SiO adsorbate on Ru(0001) | r2SCAN+rVV10//rev-vdW-DF2 (remark: the same calculation in rev-vdW-DF2 missed its lab check) | adsorption energy (negative values indicate binding): -3.29 eV | ΔE_form with H₂O, SiH₄ and H₂ gases as the energy reference: -1.53 eV
H2 adsorbed on Al/Ni-terminated NiAl(110) precovered with 12.8 Al per nm², 0.94 nm² cell | r2SCAN+rVV10//rev-vdW-DF2 (remark: the same calculation in rev-vdW-DF2 missed its lab check on clean surfaces) | adsorption energy (negative values indicate binding): -0.04 eV | shift in adsorption energy vs. the clean surface (positive if weaker): 0.00 eV
CH₃I on the Si-terminated (111) surface of C54-phase TiSi₂ | r2SCAN+rVV10//rev-vdW-DF2 (remark: the same calculation in rev-vdW-DF2 missed its lab check) | adsorption energy (negative values indicate binding): -0.59 eV | ΔE_form with CH₄, HI and H₂ gases as the energy reference: 0.14 eV
CoCp2 adsorbed on amorphous Si3N4 with 4.3 NH2 and 4.3 NH per nm², coverage 0.86 per nm², intact | rev-vdW-DF2//r2SCAN+rVV10 (remark: not checked against measurements; one small patch, and a learned potential made the glass; the surface is metastable, as it has a lower form) | E_ads (negative for stable adsorption): -0.62 eV
PF3 adsorbed on Ir(111) precovered with 2.9 PF3 per nm², 1.03 nm² cell | RPBE//rev-vdW-DF2 (remark: the same calculation in rev-vdW-DF2 missed its lab check on clean surfaces) | adsorption energy (negative values indicate binding): -1.39 eV | shift in adsorption energy vs. the clean surface (positive if weaker): -0.05 eV
benzene adsorbed on α-cristobalite SiO2(101) with 2.4 OSiMe3 and 2.4 OH per nm², coverage 0.61 per nm², intact | RPBE-D3//r2SCAN+rVV10 (remark: not checked against measurements; one of several forms of this termination) | E_ads (negative for stable adsorption): -0.50 eV
adsorbed H₂S on a bare monoclinic HfO₂ (1̄11) surface, coverage 0.76 per nm², intact | RPA+rSE@PBEsol//r2SCAN+rVV10 (remark: not checked against measurements; at best metastable, as a reacted form is lower in r2SCAN+rVV10) | E_ads (negative for stable adsorption): -0.89 eV
HF adsorbed on Si(111), with one OH on each top Si atom, coverage 0.87 per nm², intact | rev-vdW-DF2//r2SCAN+rVV10 (remark: not checked against measurements; an idealized termination) | E_ads (negative for stable adsorption): -0.76 eV
SiCl₄ on the hydroxylated (001) facet of monoclinic-phase ZrO₂ bearing 7.5 bridging OH nm⁻², coverage 0.93 per nm², intact | r2SCAN+rVV10 (remark: not checked against measurements) | E_ads (negative for stable adsorption): -1.65 eV
CH4 adsorbed on bare CoSi2(111), ending in a Si-Co-Si trilayer, coverage 0.91 per nm², intact | r2SCAN+rVV10 (remark: not checked against measurements) | E_ads (negative for stable adsorption): -0.12 eV
atomic F adsorbed on Rh(111) precovered with 23.8 B per nm², 1.01 nm² cell | RPBE//rev-vdW-DF2 (remark: the same calculation in rev-vdW-DF2 missed its lab check on clean surfaces; the surface itself rearranges; the layer has a lower arrangement that the search missed) | adsorption energy (negative values indicate binding): -5.72 eV | shift in adsorption energy vs. the clean surface (positive if weaker): -2.49 eV
ZnMe2 adsorbed on fluorinated α-Al2O3(0001), with 15.3 bridging F per nm², coverage 0.73 per nm², intact | r2SCAN+rVV10 (remark: not checked against measurements) | E_ads (negative for stable adsorption): -0.30 eV
SiH₂(CH₃)₂ adsorbate on Mo(110) | r2SCAN+rVV10//rev-vdW-DF2 (remark: the same calculation in rev-vdW-DF2 missed its lab check; some starts fell apart, so it may be short-lived) | adsorption energy (negative values indicate binding): -2.41 eV | ΔE_form with CH₄, SiH₄ and H₂ gases as the energy reference: -1.91 eV
Cu(dmap)2 adsorbed on Al-terminated θ-CuAl2(001) precovered with 21.9 Cu per nm², 1.83 nm² cell, dmap: 1-dimethylamino-2-propoxide | r2SCAN+rVV10//rev-vdW-DF2 (remark: the same calculation in rev-vdW-DF2 missed its lab check on clean surfaces; the surface itself rearranges; a bond is so stretched that an adsorbate may be little more than its pieces; the layer has a lower arrangement that the search missed; the layer is metastable) | adsorption energy (negative values indicate binding): -4.79 eV
CH₃CH₂CH₂CH₃/HfSi(210) adsorption system (Si-terminated surface, crystal axes chosen so that b < c < a) | r2SCAN+rVV10//rev-vdW-DF2 (remark: the same calculation in rev-vdW-DF2 missed its lab check) | adsorption energy (negative values indicate binding): -0.60 eV | energy of formation from CH₄(g) and H₂(g): 1.61 eV
SiClF₃ adsorbed on the Si-terminated Mo₃Si(110) surface | rev-vdW-DF2 (remark: this method missed its lab check) | adsorption energy (negative values indicate binding): -0.28 eV | formation energy referenced to gas-phase HF, SiH₄, HCl and H₂: -4.91 eV